{"formula": "AgCuO₄", "sg": "No. 74", "xc": "SevenNet-l3i5 (machine-learned potential)", "remark": "doubtful: it relaxed to a cell whose proportions differ from the given one's by over 8%", "volume [Å³ per atom]": 13.9}
{"formula": "TaNbP2", "sg": "Imm2", "xc": "MACE-MPA-0 (machine-learned potential)", "volume [Å³ per atom]": 15.5}
{"formula": "ZnHg₅Te₆", "sg": "No. 1", "xc": "PET-OMAD-S (machine-learned potential)", "volume [Å³ per atom]": 29.2}
{"formula": "In₈Ga₄PNSb₁₀", "sg": "No. 156", "xc": "DFT-r2SCAN", "volume [Å³ per atom]": 30.6}
{"formula": "Hf₂Sn₂S₅O₃", "sg": "No. 8", "xc": "SevenNet-l3i5 (machine-learned potential)", "volume [Å³ per atom]": 19.1}
{"formula": "In2GeSiO7", "sg": "Cm", "xc": "MACE-MPA-0 (machine-learned potential)", "volume [Å³ per atom]": 12.9}
{"formula": "W3SiC4", "sg": "P-43m", "xc": "DFT-PBEsol", "volume [Å³ per atom]": 12.1}
{"formula": "In₃AlGa₂P₅As", "sg": "No. 1", "xc": "PET-OMAD-S (machine-learned potential)", "volume [Å³ per atom]": 23.1}